Computed values

* CaIn2Bi (space group P4/nmm, No. 129): Meep, on r2SCAN+rVV10 wire-grid extinction ratio (ER) at λ = 193 nm 6.4 dB, wire-grid polarizer transmittance at 193 nm 25 %
* RbSc5Te8 (space group C2/m, No. 12): Meep, on r2SCAN+rVV10 with the gap of HSE06 wire-grid extinction ratio (ER) at λ = 193 nm 22.8 dB, wire-grid polarizer transmittance at 193 nm 28 %
* Cr3Se8 (space group R-3, No. 148): Meep, on r2SCAN wire-grid extinction ratio (ER) at λ = 193 nm 15.1 dB, wire-grid polarizer transmittance at 193 nm 25 %
* Rb5GdMo4O16 (space group P2/m, No. 10): Meep, on r2SCAN+U with the gap of HSE06 wire-grid extinction ratio (ER) at λ = 193 nm 37.7 dB, wire-grid polarizer transmittance at 193 nm 26 %
* Hf2NiAs (space group P21/m): Meep, on r2SCAN+rVV10 wire-grid extinction ratio (ER) at λ = 193 nm 25.4 dB, wire-grid polarizer transmittance at 193 nm 30 %
* BaGa2H2 (space group P-3m1, No. 164): Meep, on r2SCAN wire-grid extinction ratio (ER) at λ = 193 nm 11.5 dB, wire-grid polarizer transmittance at 193 nm 25 %
* Ba2HfTiO6 (space group Fm-3m, No. 225), gap: G0W0, wavelength: 193, period: 100, width: 30, height: 150: Meep, on r2SCAN with the gap of G0W0 from r2SCAN wire-grid extinction ratio (ER) at λ = 193 nm 15.8 dB, wire-grid polarizer transmittance at 193 nm 38 %
* Hf5GaSn3 (space group P63/mcm, No. 193): Meep, on r2SCAN wire-grid extinction ratio (ER) at λ = 193 nm 21.8 dB, wire-grid polarizer transmittance at 193 nm 34 %